Computed values

Task: estimate the HSE result for TcMgCeN3 (P2_1/m, #11).
Answer: theoretical band gap 0.92 eV

Q: What does r²SCAN+rVV10 give for La5SbSe4 (I4/mmm, #139)?
A: The closest La–Se contact distance is 3.02 Å and the closest La–Sb contact distance is 3.09 Å.

Task: estimate the r²SCAN result for AuPdTiMg (F-43m, #216).
Answer: average volume per atom 16.4 Å3/atom

Task: estimate the r²SCAN result for In6PoO12 (R-3, #148).
Answer: hole eff. mass (ab plane) 17 m₀ and effective mass of holes in the c direction 9.4 m₀